First-principles data

We ran r²SCAN+rVV10 on HfTiP in P31m and found that its electronic DOS in a window of about ±0.4 eV centered on the Fermi energy is 0.794 states/eV per atom. We ran HISS on TaMoRh$_8$ in Cmmm and found that its electronic DOS in a window of about ±0.4 eV centered on the Fermi energy is 0.595 states/eV per atom and its ΔH$_{mix}$ relative to MoRh$_4$ (I4/mmm) and TaRh$_4$ (I4/mmm) is -25.15 meV/atom. We ran r²SCAN-L on Zr5AlSb3 in P63/mcm and found that its electronic DOS in a window of about ±0.4 eV centered on the Fermi energy is 0.472 states/eV per atom. When Ca3La3Pd4 in C2 is calculated with optB88-vdW, the electronic DOS in a window of about ±0.4 eV centered on the Fermi energy is 0.741 states/eV per atom. We ran N12 on a sulfur-for-boron substitution in primitive tetragonal YRh$_4$B$_4$ (1 of 16 replaced) and found that its electronic DOS in a window of about ±0.4 eV centered on the Fermi energy is 0.394 states/eV per atom. When Re$_3$Fe$_3$AlGa in Fmmm is calculated with optPBE-vdW, the electronic DOS in a window of about ±0.4 eV centered on the Fermi energy is 0.964 states/eV per atom, the spin polarization P close to the Fermi level is -13.59 % and the maximum spin magnetic moment on a single atom is 2.309 μB. When a neutral Rh vacancy in ZrRhAl5 in P4/mmm (28-atom cell) is calculated with HSE03, the electronic DOS in a window of about ±0.4 eV centered on the Fermi energy is 0.286 states/eV per atom. We ran HSE12 on a neutral manganese antisite on the hafnium site in Hf$_2$Mn$_3$Fe in R-3m (simulation box of 24 atoms) (remark: doubtful: the average over energy may be far from the value at the Fermi level itself, and can even change the other way) and found that its electronic DOS in a window of about ±0.4 eV centered on the Fermi energy is 0.270 states/eV per atom. We ran HSE06 on a neutral Ba vacancy in BaSbAs2 in C2/m (32-atom cell) and found that its electronic DOS in a window of about ±0.4 eV centered on the Fermi energy is 0.245 states/eV per atom. We ran r²SCAN+rVV10 on IrRhPd in P-3m1 and found that its electronic DOS in a window of about ±0.4 eV centered on the Fermi energy is 1.187 states/eV per atom. When a calcium-for-barium substitution in BaTiBi$_3$ in P6$_3$/mmc (1 of 6 replaced) is calculated with PBEsol, the electronic DOS in a window of about ±0.4 eV centered on the Fermi energy is 0.659 states/eV per atom. We ran PBEsol on a boron-for-nitrogen substitution (next to 4 Hf and 2 Zr) in Hf$_2$ZrTiN$_4$ in P4/mmm (1 of 16 replaced) and found that its electronic DOS in a window of about ±0.4 eV centered on the Fermi energy is 0.374 states/eV per atom. When a neutral tantalum antisite on the iridium site (site 1 of 2) in TaWIr$_6$ in P4/mmm (simulation box of 32 atoms) is calculated with HSE06, the electronic DOS in a window of about ±0.4 eV centered on the Fermi energy is 0.322 states/eV per atom. When Ti$_3$TaC$_2$N$_2$ in R-3m is calculated with r²SCAN+SOC, the electronic DOS in a window of about ±0.4 eV centered on the Fermi energy is 0.360 states/eV per atom. When a neutral phosphorus vacancy (next to 1 P and 4 Re) in Re$_3$P$_4$ in P-1 (simulation box of 35 atoms) is calculated with HISS, the electronic DOS in a window of about ±0.4 eV centered on the Fermi energy is 0.268 states/eV per atom. We ran PBEsol on Ca3FeO in Pm-3m and found that its electronic DOS in a window of about ±0.4 eV centered on the Fermi energy is 1.290 states/eV per atom, its spin polarization P close to the Fermi level is -61.66 %, its polycrystalline shear modulus in the Voigt-Reuss-Hill approximation is 28.38 GPa, its E$_{VRH}$ is 71.42 GPa, its elastic modulus C$_{11}$ is 77.91 GPa and its elastic modulus C$_{12}$ is 34.94 GPa. We ran r2SCAN on a neutral V vacancy (next to 4 Ta and 4 V) in TaV2Ru in F-43m (32-atom cell) and found that its electronic DOS in a window of about ±0.4 eV centered on the Fermi energy is 0.772 states/eV per atom. We ran LDA on a cadmium-for-scandium substitution in MgScNiCu in F-43m (1 of 8 replaced) and found that its electronic DOS in a window of about ±0.4 eV centered on the Fermi energy is 0.609 states/eV per atom. When a magnesium-for-zinc substitution in TiFe$_4$Zn in F-43m (1 of 4 replaced) is calculated with PBEsol (remark: doubtful), the electronic DOS in a window of about ±0.4 eV centered on the Fermi energy is 0.800 states/eV per atom, the spin polarization P close to the Fermi level is 4.04 %, the net μ$_{spin}$ per cell is 21.64 μB and the maximum spin magnetic moment on a single atom is 1.591 μB. When FeCuGe4 in Fmmm is calculated with MS2, the electronic DOS in a window of about ±0.4 eV centered on the Fermi energy is 0.373 states/eV per atom. We ran HSE06 on a neutral magnesium vacancy (11-fold site) in Mg$_5$Sn$_2$ in C2/c (simulation box of 28 atoms) and found that its electronic DOS in a window of about ±0.4 eV centered on the Fermi energy is 0.299 states/eV per atom. When Ta$_2$V$_3$Ni in R-3m is calculated with HISS, the electronic DOS in a window of about ±0.4 eV centered on the Fermi energy is 0.772 states/eV per atom. When a lead-for-indium substitution (site 1 of 2) in Pd$_{12}$In$_3$Sn in P4/mmm (1 of 6 replaced) is calculated with SG4, the electronic DOS in a window of about ±0.4 eV centered on the Fermi energy is 0.699 states/eV per atom. We ran HISS on Cu substituting for Rh in V4Rh4Co in I4/mmm (1 in 12) and found that its electronic DOS in a window of about ±0.4 eV centered on the Fermi energy is 0.499 states/eV per atom. When Ge substituting for Al in BiRu2AlO6 in R3 (1 in 4) is calculated with MS0, the electronic DOS in a window of about ±0.4 eV centered on the Fermi energy is 0.318 states/eV per atom, the spin polarization P close to the Fermi level is -66.08 %, the net μ$_{spin}$ per cell is 7 μB and the maximum spin magnetic moment on a single atom is 1.066 μB. We ran r2SCAN on an antimony-for-titanium substitution in TiCr$_2$ in Fd-3m (12.5% Sb substitution) and found that its electronic DOS in a window of about ±0.4 eV centered on the Fermi energy is 0.601 states/eV per atom. When a cobalt-for-aluminum substitution (site 3 of 3) in FeAl$_6$ in Cmcm (1 of 24 replaced) is calculated with PBEsol, the electronic DOS in a window of about ±0.4 eV centered on the Fermi energy is 0.368 states/eV per atom. We ran PBEsol on a nickel-for-copper substitution in Zr$_2$CuTe$_4$ in I4$_1$/amd (1 of 4 replaced) and found that its electronic DOS in a window of about ±0.4 eV centered on the Fermi energy is 0.488 states/eV per atom. We ran PBEsol+U on wolfram (W) in Im-3m (remark: doubtful) and found that its electronic DOS in a window of about ±0.4 eV centered on the Fermi energy is 0.534 states/eV per atom. When a neutral selenium antisite on the sodium site in NaPoSe$_2$ in I4$_1$/amd (simulation box of 32 atoms) is calculated with BEEF-vdW (remark: doubtful), the electronic DOS in a window of about ±0.4 eV centered on the Fermi energy is 0.256 states/eV per atom. We ran LDA on a neutral oxygen interstitial defect in Zr$_5$CSb$_3$ in P6$_3$/mcm (simulation box of 36 atoms) and found that its electronic DOS in a window of about ±0.4 eV centered on the Fermi energy is 0.515 states/eV per atom. We ran SCAN+rVV10 on a gallium-for-indium substitution (6-fold site) in In$_3$S$_4$ in I4$_1$/amd (1 of 12 replaced) and found that its electronic DOS in a window of about ±0.4 eV centered on the Fermi energy is 0.302 states/eV per atom.